First-principles data

C₄MoTi₄W (space group #6); TPSS; density of states within about 0.4 eV of the Fermi level: 0.424 states/eV per atom